crystal & space group & system & lab value & method & remark & result \\
\hline
lead diselenide (110) surface & Pa$\bar{3}$ & 7.6 Å film & - & SevenNet-l3i5 (machine-learned potential) & - & E$_{surf}$ 0.18 J/m2 \\
Sc$_6$As$_2$SeS$_3$ & C2 & - & - & DFT (PBEsol) & - & longitudinal wave velocity of the polycrystalline aggregate 6.304 km s⁻¹; transverse wave speed c$_T$ in a polycrystalline solid 3.633 km s⁻¹; θ$_D$^el 454.8 K \\
Ca$_2$Mn$_2$P$_2$N & C2/m & - & - & PBEsol+DMFT & - & maximum long-time d-shell magnetic moment in the paramagnetic phase 0.503 μB; maximum equal-time d-shell moment 2.040 μB; quasi-particle mass in units of the bare band mass 1.445 \\
CoRhAs$_2$S$_2$ & P2$_1$ & - & - & DSH & - & lowest photon energy hν with α ≥ 10 μm⁻¹ 2.319 eV; reflectance (589 nm) 43.65 %; real part of the complex refractive index at 589 nm 4.894; extinction coefficient at 589 nm 0.031; real part of the complex refractive index at 193 nm 1.828; extinction coefficient at 193 nm 2.782 \\
MnNiGe & Pnma & (001) surface, 7.0 Å film & - & DFT (r2SCAN) & - & E$_{surf}$ 1.69 J/m2 \\
Ba$_2$CaAu & R3m & neutral O interstitial, 28-atom cell & - & DFT (r2SCAN) & - & electronic density of states near the Fermi level (within about 0.4 eV) 0.995 states/eV per atom \\
ZrFe5Ga7 & Cm & neutral Fe vacancy (next to 3 Fe and 7 Ga), 26-atom cell & - & PBEsol+DMFT & - & maximum long-time d-shell magnetic moment in the paramagnetic phase 1.779 μB; maximum equal-time d-shell moment 2.318 μB \\
Hf$_2$TaS$_5$Te & P1 & N dopant on a S site (site 2 of 5), 1 in 20 & - & PET-OMat-S (machine-learned potential) & doubtful: it includes the strain energy of another functional's geometry & substitutional energy 0.26 eV \\
Sr$_3$Ga$_3$Al$_2$ & P2$_1$/m & neutral Ga vacancy (9-fold site), 32-atom cell & - & hybrid DFT (HSE06) & - & electronic density of states near the Fermi level (within about 0.4 eV) 0.307 states/eV per atom \\
KNaSmTaO$_5$ (100) surface & P4/nmm & 8.5 Å film & - & DFT (PBEsol) & - & total magnetic moment per atom 0.56 μB/atom \\
SnGeSi$_4$ & P3m1 & - & - & GFN1-xTB (tight binding) & - & arithmetic mean of the Voigt and Reuss shear moduli 33.61 GPa; E$_{Hill}$ 87.50 GPa; single-crystal elastic constant C11 119.4 GPa; single-crystal elastic constant C12 51.27 GPa; single-crystal elastic constant C13 43.83 GPa; single-crystal elastic constant C33 145.9 GPa \\
Zr2PdAl3 & R-3m & Hf substituting for Zr, 1 in 8 & - & DFT (r2SCAN) & - & substitutional energy 0.20 eV \\
Ni$_8$In$_2$P & P4/mmm & As dopant on a P site, 1 in 4 & - & SG4 & doubtful: it includes the strain energy of another functional's geometry & substitutional energy 1.20 eV \\
Pd$_5$PtSn$_8$ & P2/m & - & - & DFT (PBEsol) & - & electronic density of states near the Fermi level (within about 0.4 eV) 0.359 states/eV per atom; alloy formation enthalpy from the R$\bar{3}$m parent compounds Pt$_3$Sn$_4$ and Pd$_3$Sn$_4$ 0.555 meV/atom \\
Tl$_2$BiAsTe$_4$ & P2/m & Sn dopant on an As site, 1 in 4 & - & r2SCAN+SOC & doubtful: it includes the strain energy of another functional's geometry & substitutional energy -0.73 eV \\
Mg$_2$YAg & - & slab cut parallel to the (110) plane, about 7 Å thick, with Cd for the outermost Mg & - & DFT (r2SCAN) & - & electronic density of states near the Fermi level (within about 0.2 eV) 0.704 states/eV per atom \\
ferric titanate & C2/c & - & Fe2TiO5 (Cmcm): band gap 2.18 eV & DD-r2SCANH & - & calculated maximum bandgap in the neighbourhood of the Fermi energy 2.495 eV; calculated ε(lowest unoccupied) − ε(highest occupied) 2.495 eV; maximum local spin moment 3.947 μB \\
ScIn2Ga2N5 & R3m & Cd substituting for Ga (site 1 of 2), 1 in 6 & - & DFT (r2SCAN) & doubtful: the moment doesn't fit the electron count, so bands are partly filled on this k-mesh & total spin magnetic moment of the cell 0.872 μB; maximum local spin moment 0.398 μB \\
SrCaCo$_4$N$_4$ & I422 & - & - & vdW-DF3-opt1 & - & V/N 14.1 Å3/atom \\
RbLiCl$_2$ & Cmcm & neutral Cl-on-Li antisite defect, 48-atom cell & - & GW (G₀W₀@r2SCAN) & - & calculated ε(lowest unoccupied) − ε(highest occupied) 5.437 eV \\
ScNiGe (010) surface & Pnma & 8.1 Å film & - & DFT (LDA) & - & calculated E$_g$ 0.00 eV \\
LaC$_8$ & P6/mmm & - & - & DFT (r2SCAN) & - & cell length a 4.983 Å; lattice constant c 4.732 Å; mass per unit volume 3.835 g/cm³; average nearest-neighbour interatomic distance 1.580 Å; minimum interatomic distance 1.431 Å \\
zinc-blende magnesium selenide & F$\bar{4}$3m & - & band gap 4.05 eV (zinc blende, 300 K) & hybrid DFT (HSE06) & - & calculated E$_g$ 3.63 eV \\
Cd$_2$Zn$_3$SSe$_4$ & C2 & - & - & DFT (PBEsol) & - & B$_0$ 62 GPa \\